First-principles data

crystal; case; method; remark; static k value perpendicular to the c-axis at fixed strain; static dielectric constant along c at fixed strain
wurtzite AlN co-doped with Ca (8.33% of cation sites) and Hf (8.33% of cation sites); (0001) film at -3% biaxial strain, one quasi-random Al40Ca4Hf4N48 cell; LDA; not checked against measurements; 8.85; 10.73
Zn/O co-substituted wurtzite AlN (4.17% of cation sites Zn, 4.17% of anion sites O); stress-free, one quasi-random Al46Zn2N46O2 cell; HSE06; -; 7.80; 9.20
La-substituted wurtzite Al0.75Sc0.25N (4.17% cation-site substitution); stress-free, one quasi-random Al34Sc12La2N48 cell; r2SCAN+rVV10; -; 9.96; 12.96
wurtzite GaN co-doped with Zn (16.7% of cation sites) and Nb (8.33% of cation sites); stress-free, one quasi-random Ga36Zn8Nb4N48 cell; HSE06; not checked against measurements; 10.59; 12.06
Sc-substituted wurtzite AlN (25% cation-site substitution); (0001) film at +3% biaxial strain, one quasi-random Al36Sc12N48 cell; r2SCAN+rVV10; not checked against measurements; 9.55; 14.26
wurtzite AlN co-doped with Mg (4.17% of cation sites) and Si (4.17% of cation sites); stress-free, one quasi-random Al44Mg2Si2N48 cell; r2SCAN; -; 7.83; 9.21
Mg-substituted wurtzite ZnO (33.3% cation-site substitution); (0001) film at -2% biaxial strain, one quasi-random Zn32Mg16O48 cell; LDA; not checked against measurements; 7.37; 8.01
wurtzite Al0.67Sc0.33N with Zn on 8.33% of the cation sites and O on 8.33% of the anion sites; stress-free, one quasi-random Al28Sc16Zn4N44O4 cell; r2SCAN; -; 9.49; 16.22